DFT results

Compound, Space group, Method, Remark, Excess enthalpy over a mechanical mixture of F4̄3m SiC and F4̄3m SiGe [meV per atom]
Si₂GeC, P4̄m2, WC, doubtful: it includes the strain energy of another functional's geometry, 403.5